Relaxed structures from a DFT study of the Pd vacancy on Si-terminated MnP-type PdSi(011)

They can include metastable forms and reference structures, such as a clean host or a free molecule. Learned potentials proposed many of the starting structures, and made any amorphous part.

A slab (Pd95Si112), relaxed in r2SCAN with the first 80 atoms held:
207
Lattice="11.1664 -14.0693 0 11.1664 14.0693 0 0 0 24" pbc="T T F"
Si 12.149 -9.402 6.5
Si 7.393 -5.885 6.5
Si 12.976 -5.885 6.5
Si 6.565 -2.368 6.5
Si 12.149 -2.368 6.5
Si 17.732 -2.368 6.5
Si 1.809 1.149 6.5
Si 7.393 1.149 6.5
Si 12.976 1.15 6.5
Si 18.559 1.15 6.5
Si 6.566 4.667 6.5
Si 12.149 4.667 6.5
Si 17.732 4.667 6.5
Si 7.393 8.184 6.5
Si 12.976 8.184 6.5
Si 12.149 11.701 6.5
Si 9.357 -11.302 7.569
Si 10.184 -7.784 7.569
Si 15.767 -7.784 7.569
Si 3.774 -4.267 7.569
Si 9.357 -4.267 7.569
Si 14.94 -4.267 7.569
Si 4.601 -0.75 7.569
Si 10.184 -0.75 7.569
Si 15.767 -0.75 7.569
Si 21.351 -0.75 7.569
Si 3.774 2.768 7.569
Si 9.357 2.768 7.569
Si 14.94 2.768 7.569
Si 10.184 6.285 7.569
Si 15.767 6.285 7.569
Si 9.357 9.802 7.569
Pd 11.183 -12.709 8.361
Pd 8.358 -9.191 8.361
Pd 13.942 -9.191 8.361
Pd 5.6 -5.674 8.361
Pd 11.183 -5.674 8.361
Pd 16.766 -5.674 8.361
Pd 2.775 -2.157 8.361
Pd 8.358 -2.157 8.361
Pd 13.942 -2.157 8.361
Pd 19.525 -2.157 8.361
Pd 5.6 1.361 8.361
Pd 11.183 1.361 8.361
Pd 16.766 1.361 8.361
Pd 8.358 4.878 8.361
Pd 13.941 4.878 8.361
Pd 11.183 8.395 8.361
Pd 11.15 -9.821 8.715
Pd 8.391 -6.303 8.715
Pd 13.975 -6.303 8.715
Pd 5.567 -2.786 8.715
Pd 11.15 -2.786 8.715
Pd 16.733 -2.786 8.715
Pd 2.808 0.731 8.715
Pd 8.391 0.731 8.715
Pd 13.974 0.731 8.715
Pd 19.558 0.731 8.715
Pd 5.567 4.248 8.715
Pd 11.15 4.248 8.715
Pd 16.733 4.248 8.715
Pd 8.391 7.766 8.715
Pd 13.974 7.766 8.715
Pd 11.15 11.283 8.715
Si 12.976 -11.228 9.507
Si 6.566 -7.71 9.507
Si 12.149 -7.71 9.507
Si 7.393 -4.193 9.507
Si 12.976 -4.193 9.507
Si 18.559 -4.193 9.507
Si 0.982 -0.676 9.507
Si 6.565 -0.676 9.507
Si 12.149 -0.676 9.507
Si 17.732 -0.676 9.507
Si 7.393 2.841 9.507
Si 12.976 2.841 9.507
Si 18.559 2.841 9.507
Si 6.566 6.359 9.507
Si 12.149 6.359 9.507
Si 12.976 9.876 9.507
Si 9.365 -9.739 10.59
Si 10.179 -6.217 10.582
Si 15.763 -6.21 10.585
Si 3.794 -2.681 10.579
Si 9.361 -2.691 10.578
Si 14.933 -2.685 10.58
Si 4.602 0.834 10.586
Si 10.186 0.838 10.579
Si 15.759 0.837 10.581
Si 21.368 0.797 10.594
Si 14.944 4.346 10.585
Si 3.781 4.355 10.584
Si 9.364 4.36 10.584
Si 10.175 7.86 10.575
Si 15.781 7.856 10.582
Si 9.371 11.38 10.57
Pd 11.195 9.944 11.334
Pd 11.194 -11.175 11.404
Pd 8.346 -7.637 11.377
Pd 13.926 -7.629 11.385
Pd 5.627 -4.109 11.377
Pd 11.19 -4.117 11.369
Pd 16.767 -4.11 11.364
Pd 2.758 -0.585 11.372
Pd 8.357 -0.588 11.36
Pd 13.918 -0.585 11.369
Pd 19.512 -0.611 11.368
Pd 5.613 2.929 11.385
Pd 11.197 2.936 11.376
Pd 16.778 2.923 11.385
Pd 13.935 6.437 11.38
Pd 8.347 6.453 11.384
Pd 11.135 -8.27 11.713
Pd 8.411 -4.736 11.7
Pd 13.981 -4.737 11.697
Pd 5.557 -1.215 11.691
Pd 11.131 -1.214 11.699
Pd 16.706 -1.21 11.694
Pd 2.822 2.309 11.676
Pd 8.412 2.311 11.698
Pd 13.987 2.306 11.709
Pd 19.574 2.28 11.703
Pd 5.553 5.823 11.706
Pd 11.133 5.836 11.714
Pd 16.72 5.814 11.707
Pd 14.008 9.303 11.654
Pd 8.409 9.352 11.695
Pd 11.13 12.803 11.768
Si 13.033 11.421 12.398
Si 12.963 -9.67 12.488
Si 6.581 -6.144 12.48
Si 12.158 -6.149 12.483
Si 7.384 -2.614 12.475
Si 12.953 -2.625 12.466
Si 18.506 -2.635 12.454
Si 1.02 0.864 12.515
Si 6.593 0.887 12.463
Si 12.158 0.9 12.482
Si 17.743 0.887 12.49
Si 7.383 4.418 12.482
Si 12.957 4.418 12.484
Si 18.549 4.399 12.478
Si 6.59 7.939 12.483
Si 12.17 7.95 12.484
Si 10.173 -11.811 13.682
Si 9.373 -8.267 13.676
Si 14.956 -8.228 13.675
Si 4.577 -4.713 13.66
Si 10.175 -4.729 13.659
Si 15.745 -4.717 13.653
Si 3.75 -1.191 13.714
Si 9.366 -1.196 13.654
Si 14.927 -1.187 13.653
Si 20.484 -1.226 13.666
Si 4.604 2.335 13.67
Si 10.178 2.344 13.668
Si 15.743 2.323 13.674
Si 14.943 5.85 13.674
Si 9.377 5.883 13.673
Si 10.237 9.509 13.729
Pd 2.779 0.925 14.221
Pd 11.236 -9.706 14.317
Pd 8.31 -6.145 14.291
Pd 13.885 -6.129 14.291
Pd 5.655 -2.607 14.264
Pd 11.225 -2.613 14.288
Pd 16.765 -2.613 14.288
Pd 8.316 0.914 14.285
Pd 13.878 0.916 14.309
Pd 19.463 0.883 14.31
Pd 5.661 4.433 14.307
Pd 16.811 4.42 14.294
Pd 11.225 4.469 14.314
Pd 8.326 7.98 14.3
Pd 13.878 7.959 14.311
Si 11.506 11.608 14.416
Pd 11.154 -14.018 14.509
Pd 8.367 -10.379 14.541
Pd 11.165 -6.863 14.543
Pd 5.587 -6.836 14.547
Pd 16.761 -6.824 14.54
Pd 2.789 -3.279 14.471
Pd 8.377 -3.326 14.532
Pd 13.934 -3.317 14.532
Pd 19.476 -3.312 14.491
Pd 5.605 0.196 14.519
Pd 11.163 0.208 14.544
Pd 16.737 0.193 14.546
Pd 8.377 3.74 14.547
Pd 13.963 -10.334 14.556
Pd 13.939 3.735 14.555
Pd 11.159 7.338 14.555
Si 12.175 -11.899 15.237
Si 7.428 -8.246 15.331
Si 13.005 -8.239 15.33
Si 6.526 -4.708 15.309
Si 12.101 -4.726 15.33
Si 7.427 -1.203 15.327
Si 12.997 -1.199 15.331
Si 6.536 2.312 15.327
Si 17.687 2.302 15.333
Si 7.446 5.868 15.325
Si 12.988 5.88 15.321
Si 17.663 -4.702 15.351
Si 18.556 -1.226 15.383
Si 12.098 2.334 15.35
Si 12.14 9.441 15.46

A slab (Pd95Si112), relaxed in r2SCAN with the first 80 atoms held:
207
Lattice="11.1664 -14.0693 0 11.1664 14.0693 0 0 0 24" pbc="T T F"
Si 12.149 -9.402 6.5
Si 7.393 -5.885 6.5
Si 12.976 -5.885 6.5
Si 6.565 -2.368 6.5
Si 12.149 -2.368 6.5
Si 17.732 -2.368 6.5
Si 1.809 1.149 6.5
Si 7.393 1.149 6.5
Si 12.976 1.15 6.5
Si 18.559 1.15 6.5
Si 6.566 4.667 6.5
Si 12.149 4.667 6.5
Si 17.732 4.667 6.5
Si 7.393 8.184 6.5
Si 12.976 8.184 6.5
Si 12.149 11.701 6.5
Si 9.357 -11.302 7.569
Si 10.184 -7.784 7.569
Si 15.767 -7.784 7.569
Si 3.774 -4.267 7.569
Si 9.357 -4.267 7.569
Si 14.94 -4.267 7.569
Si 4.601 -0.75 7.569
Si 10.184 -0.75 7.569
Si 15.767 -0.75 7.569
Si 21.351 -0.75 7.569
Si 3.774 2.768 7.569
Si 9.357 2.768 7.569
Si 14.94 2.768 7.569
Si 10.184 6.285 7.569
Si 15.767 6.285 7.569
Si 9.357 9.802 7.569
Pd 11.183 -12.709 8.361
Pd 8.358 -9.191 8.361
Pd 13.942 -9.191 8.361
Pd 5.6 -5.674 8.361
Pd 11.183 -5.674 8.361
Pd 16.766 -5.674 8.361
Pd 2.775 -2.157 8.361
Pd 8.358 -2.157 8.361
Pd 13.942 -2.157 8.361
Pd 19.525 -2.157 8.361
Pd 5.6 1.361 8.361
Pd 11.183 1.361 8.361
Pd 16.766 1.361 8.361
Pd 8.358 4.878 8.361
Pd 13.941 4.878 8.361
Pd 11.183 8.395 8.361
Pd 11.15 -9.821 8.715
Pd 8.391 -6.303 8.715
Pd 13.975 -6.303 8.715
Pd 5.567 -2.786 8.715
Pd 11.15 -2.786 8.715
Pd 16.733 -2.786 8.715
Pd 2.808 0.731 8.715
Pd 8.391 0.731 8.715
Pd 13.974 0.731 8.715
Pd 19.558 0.731 8.715
Pd 5.567 4.248 8.715
Pd 11.15 4.248 8.715
Pd 16.733 4.248 8.715
Pd 8.391 7.766 8.715
Pd 13.974 7.766 8.715
Pd 11.15 11.283 8.715
Si 12.976 -11.228 9.507
Si 6.566 -7.71 9.507
Si 12.149 -7.71 9.507
Si 7.393 -4.193 9.507
Si 12.976 -4.193 9.507
Si 18.559 -4.193 9.507
Si 0.982 -0.676 9.507
Si 6.565 -0.676 9.507
Si 12.149 -0.676 9.507
Si 17.732 -0.676 9.507
Si 7.393 2.841 9.507
Si 12.976 2.841 9.507
Si 18.559 2.841 9.507
Si 6.566 6.359 9.507
Si 12.149 6.359 9.507
Si 12.976 9.876 9.507
Si 9.369 -9.74 10.588
Si 10.184 -6.223 10.581
Si 15.757 -6.216 10.578
Si 3.766 -2.685 10.598
Si 9.359 -2.695 10.579
Si 14.932 -2.693 10.577
Si 4.6 0.829 10.581
Si 10.183 0.835 10.578
Si 15.761 0.828 10.581
Si 21.36 0.813 10.584
Si 14.945 4.345 10.583
Si 3.78 4.352 10.582
Si 9.36 4.357 10.583
Si 10.195 7.884 10.604
Si 15.761 7.86 10.586
Si 9.384 11.371 10.579
Pd 16.77 -4.121 11.345
Pd 19.49 -0.595 11.342
Pd 11.196 -11.174 11.403
Pd 8.351 -7.645 11.378
Pd 13.926 -7.632 11.381
Pd 5.62 -4.115 11.357
Pd 11.194 -4.122 11.365
Pd 2.767 -0.585 11.36
Pd 8.354 -0.59 11.359
Pd 13.911 -0.593 11.353
Pd 5.611 2.924 11.378
Pd 11.192 2.925 11.375
Pd 16.777 2.916 11.383
Pd 13.93 6.435 11.374
Pd 8.352 6.454 11.384
Pd 11.212 9.973 11.44
Pd 11.137 -8.27 11.717
Pd 8.415 -4.745 11.691
Pd 13.987 -4.736 11.7
Pd 5.548 -1.217 11.69
Pd 11.13 -1.223 11.692
Pd 16.687 -1.23 11.698
Pd 2.82 2.311 11.678
Pd 8.405 2.307 11.699
Pd 13.985 2.3 11.697
Pd 19.574 2.291 11.706
Pd 5.553 5.819 11.706
Pd 11.135 5.813 11.697
Pd 16.723 5.809 11.698
Pd 13.993 9.324 11.686
Pd 8.41 9.355 11.7
Pd 11.148 12.826 11.746
Si 12.966 -9.669 12.496
Si 6.59 -6.152 12.473
Si 12.166 -6.149 12.484
Si 7.383 -2.62 12.46
Si 12.952 -2.631 12.468
Si 18.493 -2.637 12.483
Si 1.024 0.858 12.521
Si 6.586 0.882 12.461
Si 12.156 0.89 12.472
Si 17.727 0.876 12.476
Si 7.382 4.417 12.484
Si 12.961 4.406 12.48
Si 18.546 4.398 12.487
Si 6.584 7.934 12.467
Si 12.162 7.921 12.485
Si 12.972 11.474 12.522
Si 20.578 -1.281 13.473
Si 4.631 -4.757 13.637
Si 9.367 -1.205 13.648
Si 14.933 -1.203 13.629
Si 10.17 -11.766 13.668
Si 9.379 -8.261 13.68
Si 14.964 -8.211 13.674
Si 10.179 -4.732 13.652
Si 15.769 -4.694 13.653
Si 3.714 -1.186 13.743
Si 4.603 2.348 13.661
Si 10.164 2.315 13.657
Si 15.745 2.318 13.671
Si 14.955 5.82 13.668
Si 9.375 5.858 13.672
Si 10.193 9.472 13.742
Pd 19.461 0.871 14.227
Pd 2.78 0.954 14.232
Pd 11.247 -9.683 14.332
Pd 8.315 -6.147 14.287
Pd 13.903 -6.113 14.292
Pd 5.678 -2.61 14.255
Pd 11.228 -2.62 14.286
Pd 8.304 0.9 14.28
Pd 13.877 0.897 14.291
Pd 5.663 4.444 14.314
Pd 11.227 4.405 14.293
Pd 16.822 4.405 14.298
Pd 13.898 7.922 14.299
Pd 8.332 7.979 14.287
Pd 2.912 -3.323 14.432
Pd 16.794 -2.602 14.357
Pd 8.374 -10.374 14.55
Pd 5.6 -6.857 14.544
Pd 11.176 -6.852 14.545
Pd 16.775 -6.803 14.54
Pd 8.381 -3.329 14.519
Pd 13.948 -3.311 14.535
Pd 19.539 -3.269 14.537
Pd 5.592 0.196 14.514
Pd 11.162 0.191 14.535
Pd 8.368 3.727 14.549
Pd 13.945 3.708 14.549
Pd 11.172 7.216 14.536
Pd 11.088 -13.865 14.564
Pd 13.978 -10.308 14.567
Pd 16.699 0.212 14.558
Si 12.154 9.555 14.97
Si 12.202 -11.841 15.255
Si 7.435 -8.247 15.344
Si 6.525 -4.709 15.312
Si 12.114 -4.721 15.33
Si 17.714 -4.681 15.335
Si 7.415 -1.209 15.316
Si 13.005 -1.203 15.326
Si 6.526 2.308 15.324
Si 12.1 2.31 15.327
Si 17.718 2.285 15.329
Si 12.997 5.842 15.307
Si 7.448 5.872 15.33
Si 13.023 -8.21 15.351
Si 18.463 -1.149 15.444
Si 20.736 -1.188 15.902

A slab (Pd95Si112), relaxed in r2SCAN with the first 80 atoms held:
207
Lattice="11.1664 -14.0693 0 11.1664 14.0693 0 0 0 24" pbc="T T F"
Si 12.149 -9.402 6.5
Si 7.393 -5.885 6.5
Si 12.976 -5.885 6.5
Si 6.565 -2.368 6.5
Si 12.149 -2.368 6.5
Si 17.732 -2.368 6.5
Si 1.809 1.149 6.5
Si 7.393 1.149 6.5
Si 12.976 1.15 6.5
Si 18.559 1.15 6.5
Si 6.566 4.667 6.5
Si 12.149 4.667 6.5
Si 17.732 4.667 6.5
Si 7.393 8.184 6.5
Si 12.976 8.184 6.5
Si 12.149 11.701 6.5
Si 9.357 -11.302 7.569
Si 10.184 -7.784 7.569
Si 15.767 -7.784 7.569
Si 3.774 -4.267 7.569
Si 9.357 -4.267 7.569
Si 14.94 -4.267 7.569
Si 4.601 -0.75 7.569
Si 10.184 -0.75 7.569
Si 15.767 -0.75 7.569
Si 21.351 -0.75 7.569
Si 3.774 2.768 7.569
Si 9.357 2.768 7.569
Si 14.94 2.768 7.569
Si 10.184 6.285 7.569
Si 15.767 6.285 7.569
Si 9.357 9.802 7.569
Pd 11.183 -12.709 8.361
Pd 8.358 -9.191 8.361
Pd 13.942 -9.191 8.361
Pd 5.6 -5.674 8.361
Pd 11.183 -5.674 8.361
Pd 16.766 -5.674 8.361
Pd 2.775 -2.157 8.361
Pd 8.358 -2.157 8.361
Pd 13.942 -2.157 8.361
Pd 19.525 -2.157 8.361
Pd 5.6 1.361 8.361
Pd 11.183 1.361 8.361
Pd 16.766 1.361 8.361
Pd 8.358 4.878 8.361
Pd 13.941 4.878 8.361
Pd 11.183 8.395 8.361
Pd 11.15 -9.821 8.715
Pd 8.391 -6.303 8.715
Pd 13.975 -6.303 8.715
Pd 5.567 -2.786 8.715
Pd 11.15 -2.786 8.715
Pd 16.733 -2.786 8.715
Pd 2.808 0.731 8.715
Pd 8.391 0.731 8.715
Pd 13.974 0.731 8.715
Pd 19.558 0.731 8.715
Pd 5.567 4.248 8.715
Pd 11.15 4.248 8.715
Pd 16.733 4.248 8.715
Pd 8.391 7.766 8.715
Pd 13.974 7.766 8.715
Pd 11.15 11.283 8.715
Si 12.976 -11.228 9.507
Si 6.566 -7.71 9.507
Si 12.149 -7.71 9.507
Si 7.393 -4.193 9.507
Si 12.976 -4.193 9.507
Si 18.559 -4.193 9.507
Si 0.982 -0.676 9.507
Si 6.565 -0.676 9.507
Si 12.149 -0.676 9.507
Si 17.732 -0.676 9.507
Si 7.393 2.841 9.507
Si 12.976 2.841 9.507
Si 18.559 2.841 9.507
Si 6.566 6.359 9.507
Si 12.149 6.359 9.507
Si 12.976 9.876 9.507
Si 9.37 -9.724 10.582
Si 10.182 -6.208 10.58
Si 15.761 -6.217 10.58
Si 3.747 -2.662 10.62
Si 9.357 -2.69 10.583
Si 14.938 -2.681 10.585
Si 4.577 0.818 10.59
Si 10.186 0.83 10.577
Si 15.76 0.835 10.58
Si 21.347 0.795 10.584
Si 3.772 4.341 10.582
Si 9.363 4.345 10.58
Si 14.943 4.35 10.579
Si 10.192 7.847 10.59
Si 15.761 7.865 10.584
Si 9.351 11.395 10.601
Pd 16.769 -4.114 11.348
Pd 11.187 -11.188 11.354
Pd 8.349 -7.633 11.377
Pd 13.929 -7.634 11.385
Pd 5.61 -4.104 11.363
Pd 11.194 -4.112 11.37
Pd 2.742 -0.58 11.441
Pd 8.354 -0.587 11.362
Pd 13.923 -0.586 11.374
Pd 19.495 -0.582 11.435
Pd 5.615 2.92 11.352
Pd 11.197 2.913 11.378
Pd 16.778 2.929 11.366
Pd 8.348 6.436 11.382
Pd 13.928 6.435 11.378
Pd 11.198 9.944 11.387
Pd 11.092 12.819 11.637
Pd 11.138 -8.259 11.705
Pd 8.41 -4.735 11.697
Pd 13.984 -4.74 11.69
Pd 5.537 -1.205 11.692
Pd 11.138 -1.22 11.69
Pd 16.715 -1.215 11.691
Pd 2.809 2.302 11.679
Pd 8.414 2.301 11.697
Pd 13.987 2.301 11.698
Pd 19.576 2.296 11.687
Pd 5.553 5.811 11.704
Pd 11.133 5.792 11.695
Pd 16.718 5.819 11.7
Pd 8.408 9.334 11.683
Pd 13.989 9.309 11.693
Si 18.513 -2.644 12.441
Si 12.933 11.416 12.439
Si 12.961 -9.671 12.48
Si 6.582 -6.139 12.475
Si 12.164 -6.144 12.479
Si 7.366 -2.611 12.463
Si 12.962 -2.629 12.467
Si 6.587 0.887 12.456
Si 12.166 0.887 12.482
Si 17.738 0.905 12.463
Si 7.374 4.403 12.487
Si 12.965 4.402 12.481
Si 18.54 4.407 12.469
Si 6.585 7.928 12.471
Si 12.144 7.912 12.481
Si 0.982 0.887 12.716
Si 10.205 -11.696 13.613
Si 4.617 -4.742 13.643
Si 15.769 -4.708 13.649
Si 9.371 -1.198 13.646
Si 4.63 2.376 13.626
Si 9.366 -8.229 13.676
Si 14.964 -8.209 13.674
Si 10.171 -4.712 13.656
Si 20.804 -1.325 13.744
Si 14.956 -1.194 13.66
Si 10.168 2.31 13.662
Si 15.773 2.314 13.666
Si 9.379 5.843 13.669
Si 14.955 5.83 13.67
Si 10.196 9.452 13.718
Si 3.676 -1.158 13.879
Pd 0.987 -1.089 14.193
Pd 11.233 -9.618 14.335
Pd 8.306 -6.13 14.297
Pd 13.897 -6.112 14.29
Pd 5.649 -2.594 14.271
Pd 11.233 -2.609 14.284
Pd 16.805 -2.612 14.283
Pd 8.303 0.901 14.278
Pd 13.906 0.902 14.294
Pd 19.57 0.854 14.275
Pd 2.824 1.016 14.291
Pd 5.663 4.448 14.334
Pd 11.236 4.395 14.295
Pd 16.825 4.413 14.288
Pd 13.883 7.927 14.293
Pd 8.328 7.959 14.28
Pd 2.87 -3.325 14.427
Pd 8.37 -10.365 14.522
Pd 5.595 -6.846 14.546
Pd 11.166 -6.816 14.544
Pd 16.769 -6.813 14.542
Pd 8.366 -3.315 14.519
Pd 13.958 -3.313 14.531
Pd 19.517 -3.309 14.476
Pd 5.596 0.218 14.518
Pd 11.172 0.193 14.544
Pd 16.796 0.197 14.527
Pd 13.963 3.709 14.544
Pd 11.166 7.204 14.538
Pd 13.981 -10.283 14.573
Pd 8.371 3.723 14.551
Si 12.12 9.557 14.994
Si 12.159 -11.787 15.216
Si 21.839 0.472 15.221
Si 7.431 -8.249 15.341
Si 13.009 -8.194 15.334
Si 6.515 -4.698 15.314
Si 12.115 -4.699 15.34
Si 17.711 -4.702 15.346
Si 7.41 -1.199 15.309
Si 13.014 -1.202 15.328
Si 18.657 -1.226 15.269
Si 6.527 2.314 15.337
Si 12.119 2.309 15.327
Si 17.724 2.298 15.343
Si 12.997 5.844 15.307
Si 7.455 5.871 15.33

A slab (Pd95Si112), relaxed in r2SCAN with the first 80 atoms held:
207
Lattice="11.1664 -14.0693 0 11.1664 14.0693 0 0 0 24" pbc="T T F"
Si 12.149 -9.402 6.5
Si 7.393 -5.885 6.5
Si 12.976 -5.885 6.5
Si 6.565 -2.368 6.5
Si 12.149 -2.368 6.5
Si 17.732 -2.368 6.5
Si 1.809 1.149 6.5
Si 7.393 1.149 6.5
Si 12.976 1.15 6.5
Si 18.559 1.15 6.5
Si 6.566 4.667 6.5
Si 12.149 4.667 6.5
Si 17.732 4.667 6.5
Si 7.393 8.184 6.5
Si 12.976 8.184 6.5
Si 12.149 11.701 6.5
Si 9.357 -11.302 7.569
Si 10.184 -7.784 7.569
Si 15.767 -7.784 7.569
Si 3.774 -4.267 7.569
Si 9.357 -4.267 7.569
Si 14.94 -4.267 7.569
Si 4.601 -0.75 7.569
Si 10.184 -0.75 7.569
Si 15.767 -0.75 7.569
Si 21.351 -0.75 7.569
Si 3.774 2.768 7.569
Si 9.357 2.768 7.569
Si 14.94 2.768 7.569
Si 10.184 6.285 7.569
Si 15.767 6.285 7.569
Si 9.357 9.802 7.569
Pd 11.183 -12.709 8.361
Pd 8.358 -9.191 8.361
Pd 13.942 -9.191 8.361
Pd 5.6 -5.674 8.361
Pd 11.183 -5.674 8.361
Pd 16.766 -5.674 8.361
Pd 2.775 -2.157 8.361
Pd 8.358 -2.157 8.361
Pd 13.942 -2.157 8.361
Pd 19.525 -2.157 8.361
Pd 5.6 1.361 8.361
Pd 11.183 1.361 8.361
Pd 16.766 1.361 8.361
Pd 8.358 4.878 8.361
Pd 13.941 4.878 8.361
Pd 11.183 8.395 8.361
Pd 11.15 -9.821 8.715
Pd 8.391 -6.303 8.715
Pd 13.975 -6.303 8.715
Pd 5.567 -2.786 8.715
Pd 11.15 -2.786 8.715
Pd 16.733 -2.786 8.715
Pd 2.808 0.731 8.715
Pd 8.391 0.731 8.715
Pd 13.974 0.731 8.715
Pd 19.558 0.731 8.715
Pd 5.567 4.248 8.715
Pd 11.15 4.248 8.715
Pd 16.733 4.248 8.715
Pd 8.391 7.766 8.715
Pd 13.974 7.766 8.715
Pd 11.15 11.283 8.715
Si 12.976 -11.228 9.507
Si 6.566 -7.71 9.507
Si 12.149 -7.71 9.507
Si 7.393 -4.193 9.507
Si 12.976 -4.193 9.507
Si 18.559 -4.193 9.507
Si 0.982 -0.676 9.507
Si 6.565 -0.676 9.507
Si 12.149 -0.676 9.507
Si 17.732 -0.676 9.507
Si 7.393 2.841 9.507
Si 12.976 2.841 9.507
Si 18.559 2.841 9.507
Si 6.566 6.359 9.507
Si 12.149 6.359 9.507
Si 12.976 9.876 9.507
Si 9.368 -9.748 10.584
Si 10.192 -6.219 10.58
Si 15.759 -6.211 10.581
Si 3.777 -2.691 10.588
Si 9.361 -2.691 10.583
Si 14.928 -2.688 10.575
Si 4.599 0.815 10.588
Si 10.181 0.84 10.581
Si 15.755 0.839 10.578
Si 21.361 0.814 10.587
Si 3.778 4.34 10.585
Si 14.939 4.349 10.584
Si 9.368 4.369 10.589
Si 15.756 7.839 10.564
Si 10.194 7.884 10.598
Si 9.382 11.362 10.579
Pd 5.635 -4.131 11.28
Pd 19.495 -0.607 11.282
Pd 11.194 -11.172 11.404
Pd 8.359 -7.649 11.362
Pd 13.926 -7.636 11.375
Pd 11.2 -4.116 11.367
Pd 16.763 -4.112 11.357
Pd 2.753 -0.612 11.359
Pd 8.351 -0.592 11.365
Pd 13.917 -0.588 11.369
Pd 5.612 2.916 11.381
Pd 11.194 2.939 11.375
Pd 16.774 2.928 11.381
Pd 13.926 6.44 11.384
Pd 8.351 6.46 11.386
Pd 11.225 9.965 11.396
Pd 11.138 -8.271 11.714
Pd 8.429 -4.747 11.695
Pd 13.985 -4.738 11.7
Pd 5.552 -1.24 11.716
Pd 11.135 -1.215 11.697
Pd 16.686 -1.208 11.69
Pd 2.822 2.29 11.69
Pd 8.411 2.309 11.699
Pd 13.985 2.307 11.706
Pd 19.568 2.278 11.709
Pd 5.552 5.817 11.699
Pd 16.723 5.817 11.7
Pd 11.141 5.851 11.716
Pd 14.006 9.334 11.711
Pd 8.417 9.362 11.719
Pd 11.137 12.817 11.739
Si 12.966 -9.674 12.487
Si 6.63 -6.166 12.471
Si 12.165 -6.152 12.479
Si 7.386 -2.637 12.472
Si 12.954 -2.625 12.475
Si 18.495 -2.627 12.459
Si 1.016 0.864 12.52
Si 6.598 0.882 12.473
Si 12.157 0.9 12.479
Si 17.738 0.886 12.484
Si 7.381 4.415 12.481
Si 12.95 4.415 12.483
Si 18.549 4.398 12.477
Si 6.58 7.942 12.47
Si 12.997 11.424 12.548
Si 12.195 7.973 12.559
Si 4.701 -4.772 13.483
Si 20.365 -1.124 13.525
Si 10.152 -11.79 13.69
Si 9.382 -8.265 13.669
Si 14.955 -8.24 13.666
Si 10.183 -4.728 13.657
Si 15.751 -4.716 13.655
Si 3.828 -1.19 13.686
Si 9.368 -1.207 13.656
Si 14.925 -1.182 13.654
Si 4.61 2.313 13.672
Si 10.177 2.325 13.668
Si 15.733 2.347 13.668
Si 9.361 5.85 13.675
Si 14.97 5.863 13.662
Si 10.226 9.39 13.699
Pd 11.238 -9.701 14.315
Pd 8.341 -6.149 14.304
Pd 13.893 -6.135 14.292
Pd 5.638 -2.668 14.334
Pd 11.229 -2.619 14.292
Pd 16.774 -2.604 14.283
Pd 2.784 0.91 14.252
Pd 8.324 0.896 14.291
Pd 13.877 0.929 14.308
Pd 5.659 4.421 14.301
Pd 11.23 4.434 14.319
Pd 16.814 4.438 14.292
Pd 8.289 7.977 14.277
Pd 13.986 7.998 14.295
Pd 19.421 0.921 14.368
Pd 11.07 -13.95 14.489
Pd 8.361 -10.363 14.55
Pd 11.179 -6.861 14.541
Pd 5.634 -6.827 14.546
Pd 16.751 -6.827 14.532
Pd 8.375 -3.337 14.532
Pd 13.945 -3.318 14.538
Pd 19.48 -3.277 14.549
Pd 5.631 0.18 14.543
Pd 11.169 0.196 14.542
Pd 16.713 0.221 14.545
Pd 8.372 3.719 14.55
Pd 11.104 7.268 14.489
Pd 13.966 -10.35 14.55
Pd 13.943 3.765 14.563
Si 10.787 11.529 14.61
Pd 1.87 -1.912 14.807
Si 3.315 -3.713 15.137
Si 12.173 -11.906 15.246
Si 12.973 5.972 15.214
Si 13.011 -8.25 15.33
Si 7.453 -8.241 15.348
Si 12.115 -4.729 15.328
Si 13.003 -1.199 15.339
Si 6.542 2.304 15.336
Si 12.105 2.33 15.33
Si 7.438 5.859 15.319
Si 6.552 -4.737 15.393
Si 17.679 -4.703 15.361
Si 7.443 -1.229 15.351
Si 18.534 -1.19 15.368
Si 17.65 2.348 15.361
